VInO4-V, (100) biaxial strain, ε = +1% | r2SCAN | longest In–X distance (X = first-shell neighbor) 2.300 Å | (100) out-of-plane strain -0.954 %
Ta7In [Cmmm], at 6 GPa | r2SCAN | longest In–X distance (X = first-shell neighbor) 3.367 Å | relative volume change -3.038 %
orthorhombic In4Te3 [Pnnm, #58] | r2SCAN | longest In–X distance (X = first-shell neighbor) 3.624 Å
monoclinic InSbF6 [C2/m, #12], under uniaxial strain of -3% in the [100] direction | HSE06 | longest In–X distance (X = first-shell neighbor) 2.089 Å | mean lateral strain ε_lat 0.451 %
monoclinic InNaAs [C2/m, #12], (001) biaxial strain, ε = -1% | PBEsol | longest In–X distance (X = first-shell neighbor) 2.844 Å | (001) out-of-plane strain 1.465 %
orthorhombic InIr2B [Cmcm, #63], under uniaxial strain of +0.5% in the [010] direction | r2SCAN | longest In–X distance (X = first-shell neighbor) 2.944 Å | mean lateral strain ε_lat -0.144 %
AuIn2 [Pnma], -2% biaxial strain in the (010) plane | r2SCAN | longest In–X distance (X = first-shell neighbor) 3.582 Å | (010) out-of-plane strain 3.091 %
In2ZnSiO4 [C2/m], +3% biaxial strain in the (001) plane | r2SCAN | longest In–X distance (X = first-shell neighbor) 2.397 Å | (001) out-of-plane strain -1.705 %
In5P3Sb2 [Imm2], +4.5% biaxial strain in the (001) plane | r2SCAN | longest In–X distance (X = first-shell neighbor) 2.891 Å | (001) out-of-plane strain -5.122 %
orthorhombic InB3N3P [Amm2, #38], under 2 GPa pressure | PBEsol | longest In–X distance (X = first-shell neighbor) 2.202 Å | relative volume change -3.815 %
monoclinic ordered LaZnAl0.75In0.25 [Pm, #6], under uniaxial strain of -1.5% in the [100] direction | r2SCAN | longest In–X distance (X = first-shell neighbor) 3.480 Å | mean lateral strain ε_lat 0.426 %
monoclinic ordered In0.6Al0.4Sb0.6As0.4 [Cm, #8], (001) biaxial strain, ε = +1% | HSE06 | longest In–X distance (X = first-shell neighbor) 2.837 Å | (001) out-of-plane strain -0.808 %
In4AlAs5 [Cm], -1.5% biaxial strain in the (100) plane | HSE06 | longest In–X distance (X = first-shell neighbor) 2.646 Å | (100) out-of-plane strain 1.087 %
monoclinic ordered In0.5Al1.5NAs [Cm, #8], under 3 GPa pressure | r2SCAN | longest In–X distance (X = first-shell neighbor) 2.191 Å | relative volume change -2.714 %
orthorhombic ordered Sc4Al0.5In0.5BiN2 [Imm2, #44], (001) biaxial strain, ε = +1% | r2SCAN | longest In–X distance (X = first-shell neighbor) 3.354 Å | (001) out-of-plane strain -0.664 %
InGaB2As4 [P1], +1.5% biaxial strain in the (001) plane | r2SCAN | longest In–X distance (X = first-shell neighbor) 2.564 Å | (001) out-of-plane strain -1.311 %